Computed values

DD-PBE0 on HSE06 geometries gives the Au interstitial (Au_{i}) in α-Al2O3 (charge 0, spin 1/2, about C1 symmetry, nucleus: Al with 5 O at 1.77 to 1.99 Å, 2.41 Å from the atom with the most spin) (remark: this charge is never the stable one; the isotropic part lacks core polarization) an isotropic hyperfine parameter a for ²⁷Al of 69.7 MHz and a ²⁷Al anisotropic hyperfine constant b (A∥ = a + 2b) of 4.70 MHz.